Crystal, System, Functional, Remark, Nearest F–N separation [angstrom], Change in bond vectors far from the dopant atoms (mean) [angstrom]
a free-standing (001) film of 6 cation layers cut from polar orthorhombic (Pca21) HfO2, "polar axis c, 1×2 cell, with 2 × (OH⁻ added on the positive face and H⁺ added on the negative face), doped with 1 N for O and 1 F for O per 52 Å² cell, dopants in the middle layers", r2SCAN+rVV10, not checked against measurements, 3.28, 0.03